DFT results

| Crystal | Symmetry | System | Method | Remark | Result |
|---|---|---|---|---|---|
| nevskite (bismuth monoselenide) | P-3m1 | vanadium replacing bismuth (site 1 of 3), on 1 of 18 sublattice sites | r2SCAN+D3(BJ) | doubtful: the moment doesn't fit the electron count, so bands are partly filled on this k-mesh | total spin moment per cell 2.576 μ_B; maximum spin magnetic moment on a single atom 2.428 μ_B |
| TiVO4 | Pca21 | Sb_V, on 1 of 8 sublattice sites | HSE | - | total spin moment per cell 8 μ_B; maximum spin magnetic moment on a single atom 1.593 μ_B |
| CsLi2H3O3 | P21/m | P_O (site 2 of 3), doped with 4.17% phosphorus | r²SCAN | doubtful: it relaxed to a cell whose proportions differ from the given one's by over 8% | total spin moment per cell 1 μ_B; maximum spin magnetic moment on a single atom 0.114 μ_B |
| ReOCl4 | I4 | S substituting for O, 1 in 5 | optB88-vdW | - | total spin moment per cell 4.936 μ_B; maximum spin magnetic moment on a single atom 0.739 μ_B |
| NaSrCuF6 | P312 | Na_i⁰, periodic cell with 27 atoms | r²SCAN | - | total spin moment per cell 5 μ_B; maximum spin magnetic moment on a single atom 1.215 μ_B |
| La2TaNbO8 | C2 | N substituting for O (site 1 of 4), 1 in 16 | SCAN | - | total spin moment per cell 1 μ_B; maximum spin magnetic moment on a single atom 0.534 μ_B |
| Rb2NaInI4 | P2/m | S substituting for I (next to 2 In, 1 Na and 3 Rb), 1 in 16 | r2SCAN+D3(BJ) | - | total spin moment per cell 1 μ_B; maximum spin magnetic moment on a single atom 0.207 μ_B |
| Cd5Hg2ZnS8 | Cm | V_Cd⁰ (site 3 of 5), periodic cell with 48 atoms | HSE | doubtful | total spin moment per cell 1.989 μ_B |
| Zn4SSe3 | P-4m2 | As_Se (site 2 of 2), on 1 of 12 sublattice sites | r2SCAN+D3(BJ)-ATM | doubtful | total spin moment per cell 0.333 μ_B; maximum spin magnetic moment on a single atom 0.099 μ_B |
| BaTiO3 | Amm2 | Cd substituting for Ti, 25% Cd | GGA-PBEsol | doubtful | total spin moment per cell 0.126 μ_B; maximum spin magnetic moment on a single atom 0.016 μ_B |
| sulfur trioxide (SO3) | P21/c | Nb_S, on 1 of 8 sublattice sites | r2SCAN+rVV10 | - | total spin moment per cell 1 μ_B; maximum spin magnetic moment on a single atom 0.722 μ_B |
| Mg2VO3 | Immm | v_V⁰, periodic cell with 48 atoms | HSE | - | total spin moment per cell 1 μ_B; maximum spin magnetic moment on a single atom 2.347 μ_B |